Simulation summary

Within r²SCAN+rVV10, a bilayer of GaSe-type GaInS2 (S-In-Ga-S from the bottom) on GaSe-type GaInS2 (S-Ga-In-S from the bottom) sliding from AbbA BccB to AbbA CaaC stacking (stacking written from the bottom layer up, anion sites capitalized) (remark: not checked against measurements) is found to have a shear domain wall energy (Frenkel-Kontorova model) of 0.653 eV/nm, a tensile domain wall energy (Frenkel-Kontorova model) of 1.093 eV/nm and a domain wall width w_tensile (FK model) of 6.80 nm.
Within rev-vdW-DF2, a MoSSe/MoSSe bilayer whose lower layer has its S side up and upper layer its S side down (Se-Mo-S then S-Mo-Se from the bottom), sliding from AbA BcB to AbA CaC (with +4% biaxial strain applied, stacking notation starts at the bottom, capitals mark anions) (remark: not checked against measurements; sensitive to the choice of valence shells) is found to have a shear domain wall energy (Frenkel-Kontorova model) of 0.875 eV/nm, a tensile domain wall energy (Frenkel-Kontorova model) of 1.416 eV/nm and a domain wall width w_tensile (FK model) of 5.18 nm.